In2Tl3Cl2Br3 (space group Cm), -1.2% biaxial strain in the (001) plane
functional: LDA
calculated smallest direct gap: 1.156 eV

PbCaLi2Br6 (space group R3)
functional: PBEsol
volume: 28 Å³ per atom

MoZrSi2 (space group P21/m)
functional: PBEsol
density of states within about 0.2 eV of the Fermi level: 0.462 states/eV per atom
shear modulus (Hill average): 96.32 GPa
Young's modulus (Hill average): 245.2 GPa
Poisson's ratio (Hill average): 0.273
longitudinal speed of sound in a polycrystal: 6.892 km/s
transverse speed of sound in a polycrystal: 3.853 km/s

MgYAl4 (space group Immm)
functional: SevenNet-l3i5 (machine-learned potential)
bulk modulus: 64 GPa

GaS (space group Pnnm), +2% uniaxial strain along [100], other dimensions held
functional: RS-DDH
calculated band gap: 2.7 eV
measured: unstrained GaS (phase not stated): band gap = 2.5 eV (indirect, bulk)

full-Heusler SnRu2Hf
functional: PBEsol
remark: without LO-TO splitting
top optical phonon: 220 cm⁻¹

CrMgBa2O6 (space group I4/mmm), on the lattice of Sr2MgCrO6
functional: LDA
calculated band gap: 0.5 eV

Al2TlIn2Sb5 (space group Imm2)
functional: r2SCAN
density: 5.497 g/cm³
mean distance to the nearest neighbour: 2.738 Å
lattice constant a: 4.549 Å
lattice constant b: 22.73 Å
lattice constant c: 6.407 Å
mean distance from the Tl site to its 4 nearest neighbours: 2.866 Å

Cs4Pt2S2TeSe (space group Cm)
functional: PBEsol
volume: 31 Å³ per atom

CuNiTi4 (space group P4/mmm)
functional: r2SCAN
density of states within about 0.2 eV of the Fermi level: 0.630 states/eV per atom
Drude plasma energy (mean over directions): 3.576 eV
Drude plasma energy (in the basal plane): 4.019 eV
Drude plasma energy (along c): 2.462 eV
resistivity times mean free path, ρλ (mean over directions): 14.40 10⁻¹⁶ Ω m²
resistivity times mean free path, ρλ (in the basal plane): 11.03 10⁻¹⁶ Ω m²

Mg2Pt6C (space group Fm-3m)
functional: r2SCAN
volume: 15 Å³ per atom

Pb2CaBr5Cl (space group Cm)
functional: PBEsol
remark: without LO-TO splitting
top optical phonon: 223 cm⁻¹